Calculated properties

| Compound | System | Method | Remark | Lower principal strain of the electrode to fit the film (positive if tensile) [%] | Higher principal strain of the electrode to fit the film (positive if tensile) [%] |
|---|---|---|---|---|---|
| shorted MIM capacitor with a wurtzite AlN(0001) dielectric and Pt(111) electrodes | 16 cation planes thick, fcc Pt strained to fit the film, abrupt single-domain model | r²SCAN+rVV10 | not checked against measurements | -3.5 | -3.5 |
| polar orthorhombic ZrO$_2$(111) thin film (space group Pca2_1) with vanadium-terminated VN(111) top and bottom electrodes shorted together | 6 cation planes thick, rock-salt VN strained to fit the film, abrupt single-domain model, polarization counted from cubic fluorite | r²SCAN+rVV10 | not checked against measurements | -6.5 | -4.0 |
| a shorted capacitor of polar (Pca21) Hf0.5Zr0.5O2 (111) between Cu(111) electrodes | 6 cation planes thick, ordered alloy, fcc Cu strained to fit the film, abrupt single-domain model, polarization counted from cubic fluorite | r²SCAN+rVV10 | not checked against measurements | -5.7 | -3.2 |
| short-circuited capacitor of tetragonal P4mm KNbO$_3$(001) with Ni-terminated NiAl(001) electrodes | 17 cation planes thick, ending in KO, CsCl-type NiAl strained to fit the film, abrupt single-domain model | r²SCAN+rVV10 | not checked against measurements | -1.7 | -1.7 |
| tetragonal BaTiO$_3$(001) film (space group P4mm) between two short-circuited SrO-terminated SrRuO$_3$(001) electrodes | 13 cation planes thick, ending in TiO2, cubic perovskite SrRuO3 strained to fit the film, abrupt single-domain model | r²SCAN+rVV10 | not checked against measurements | 1.2 | 1.2 |
| shorted MFM capacitor with a Pca21 ZrO$_2$(001) ferroelectric layer and SrVO$_3$(001) electrodes (VO$_2$ termination) | 8 cation planes thick, cubic perovskite SrVO3 strained to fit the film, abrupt single-domain model, polarization counted from cubic fluorite | r²SCAN+rVV10 | not checked against measurements | -6.3 | -2.5 |
| zero-bias junction of w-Al$_{0.67}$Sc$_{0.33}$N(0001) with Ti-terminated TiN(111) on both sides | 6 cation planes thick, ordered alloy with zigzag chains of the rarer cation, rock-salt TiN strained to fit the film, abrupt single-domain model | r²SCAN+rVV10 | not checked against measurements | -5.6 | -5.1 |
| W/o-Hf$_{0.5}$Zr$_{0.5}$O$_2$/W stack in short circuit ((001)-oriented Pca2_1 film, (110)-oriented metal) | 8 cation planes thick, ordered alloy, at +1% biaxial strain, bcc W strained to fit the film, abrupt single-domain model, polarization counted from cubic fluorite | r²SCAN+rVV10 | not checked against measurements | 1.3 | 3.2 |
| Al/o-HfO$_2$/Al stack in short circuit ((001)-oriented Pca2_1 film, (111)-oriented metal) | 8 cation planes thick, fcc Al strained to fit the film, abrupt single-domain model, polarization counted from cubic fluorite | r²SCAN+rVV10 | not checked against measurements | -7.3 | 2.7 |